Simulation summary

r2SCAN molecular dynamics predicts that the recoil ejection of HfBr from the surface of bare m-HfO₂(1̄11) surface with HBr added (0.8 per nm²) (kick along the outward normal to the group HfBr as a whole with ligands that it shared with its neighbours, which has 6 Hf-O and 2 Br-Hf bonds to the surface and whose Hf lies 2.03 Å below the highest atom, 1.31 nm² cell at 0 K) (remark: not checked against measurements; it probably comes clear as an ion, and the cost of making it neutral is counted; it passes close to another atom; the threshold for a recoil of one of its atoms alone could be quite different) has a minimum recoil energy for the Hf to leave as HfBrO₂ of 22.3 eV.

r2SCAN molecular dynamics gives the recoil ejection of O from the surface of initially bare Cu(111), then modified (added O: 6.1 per nm²) (kick along the outward normal to the O atom, which has 3 O-Cu bonds to the surface and is outermost, 0.66 nm² cell at 0 K) (remark: this method missed its lab check on differences between elements' cohesive energies) a threshold recoil energy of 4.67 eV and a minimum recoil energy for ejection over the removal energy at frozen geometry of 1.04.